## VWMnCo9 [R3m]
r²SCAN results
volume: 11.4 A^3/atom

## K2CrPN4 [I-4]
r²SCAN results
electric field gradient Vzz at Cr: 2.17 ×10²¹ V/m²
asymmetry parameter of the electric field gradient at Cr: 0.00
absolute value of the nuclear quadrupole coupling constant of chromium: 7.88 MHz
highest ν_NQR(Cr): 3.94 MHz
electric field gradient Vzz at P: 0.13 ×10²¹ V/m²
asymmetry parameter of the electric field gradient at P: 0.00

## Th(C2O4)2·2H2O [C2/c]
HSE results
calculated energy gap: 5.18 eV

## ScPt2In7 [I4/mmm]
r²SCAN results
enthalpy of formation: -0.48 eV per atom

## Tl8SeI3Cl3 [R-3m]
r²SCAN+rVV10 results
shortest Tl–Se distance: 3.10 Å
shortest Tl–Cl distance: 3.17 Å
shortest Tl–I distance: 3.45 Å

## CuTiS3 [Pnma]
r²SCAN results
bulk resistivity times mean free path along the axis where the product is largest: 65.8 ×10⁻¹⁶ Ω m²

## CaZn7Al5 [Imm2]
r²SCAN results
3d orbital population per Zn atom (occupied states): 10
Zn 3d-band center vs. EF (occupied states): -7.97 eV
3p orbital population per Al atom (occupied states): 3.0
Al 3p-band center vs. EF (occupied states): -4.24 eV

## Mg5Ir2 [P63/mmc]
r²SCAN results
real part of the dielectric constant at a wavelength of 633 nm: -4.7
imaginary relative permittivity (2nk) at 633 nm: 16

## Tl3CrSn2Te6 [C2/m]
r²SCAN+rVV10 results
calculated Eg^SOC: 0.00 eV

## C10H10BiBr5N2 [P-1]
r²SCAN+rVV10 results
average N Bader charge: -1.35 e
average H Bader charge: 0.22 e
average Bi Bader charge: 1.52 e
average C Bader charge: 0.21 e
average Br Bader charge: -0.62 e

## LaMg3P3 [P63/mmc]
r²SCAN results
electron density-of-states effective mass: 1.4 m0
Nc at room temperature: 4.2e+19 cm^-3
spacing of the two lowest CBs: 0.00 eV
hole effective mass: 1.5 m0
mdh*: 2.3 m0
Nv at room temperature: 8.5e+19 cm^-3

## Ag5Au5Zn2 [C2/m]
r²SCAN results
lightness in the CIE L*a*b* color space: 94
CIELAB a*: -4
color parameter b*: 22
C* value in CIELAB color space: 22

## TaPd4Cu3 [I4/mmm]
r²SCAN results
volume: 14.0 A^3/atom

## Ba2Sr3InAl5 [P-6m2]
r²SCAN results
absorptive part of the interband relative permittivity at 3 eV: 13
absorptive part of the interband relative permittivity at 5 eV: 4.3

## CaMg2Cu3 [P63/mmc]
r²SCAN results
shortest Mg–Cu distance: 2.60 Å
shortest Ca–Cu distance: 2.92 Å

## ordered MoSe0.5S1.5 [P3m1]
r²SCAN with spin–orbit coupling results
energy separation of the spin-split valence bands: 0.00 meV
spin-splitting energy ΔE (CB): 3 meV

## Y6As2PTe3 [C2/m]
r²SCAN+rVV10 results
⟨ε2^inter⟩ (800–2500 nm): 5.3

## TiCu2 [Cmcm]
r²SCAN results
log-log slope of magnetic moment versus volume: 1.10
modulus of hydrostatic compression: 150 GPa

## PaVCl6 [C2/m]
r²SCAN+U+rVV10 results
electron effective mass parallel to the layers: 2.2 m0
electron density-of-states effective mass: 8.5 m0
Nc at room temperature: 6.2e+20 cm^-3
splitting between the lowest CB and the next like-spin CB: 0.08 eV
separation between the spin-up and spin-down conduction band minima: 0.45 eV
mdh*: 23 m0

## MnCo3Zn2 [Cmmm]
r²SCAN results
shortest Co–Zn distance: 2.46 Å
shortest Mn–Co distance: 2.49 Å

## La3BiO4Br4 [Pmm2]
HSE results
calculated smallest direct gap: 4.64 eV
calculated Eg^SOC: 3.81 eV
calculated min. direct gap (incl. SOC): 3.98 eV

## UFeGa5 [P4/mmm]
r²SCAN results
average U Bader charge: 1.21 e
average Fe Bader charge: -0.17 e
average Ga Bader charge: -0.21 e

## MgO [R-3m]
r²SCAN results
B0: 164 GPa
expt.: MgO (halite, Fm-3m): bulk modulus 162 GPa

## Sr2FeUO6 [P21/c]
r²SCAN+U results
C11: 179 GPa
C12: 85.6 GPa
C13: 95.1 GPa
C22: 153 GPa
C23: 89.6 GPa
C33: 214 GPa